Calculated properties

rev-vdW-DF2 predicts that the band of the O-H stretch of hydrogen-bonded OH bonded to Si (one mode per cell) at the reacting site before the step O-HfCl(OH)2* + H2O → O-Hf(OH)3* + HCl (earlier: HfCl4 binds at O-H and loses Cl as HCl, then H2O replaces the grafted group's Cl with OH, releasing HCl (twice)) on α-cristobalite SiO2(101) surface with 4.9 single silanol groups per nm² (1.6 nm² cell) (remark: such values missed their lab check in r2SCAN+rVV10) has a harmonic vibrational frequency of 3268 cm⁻¹.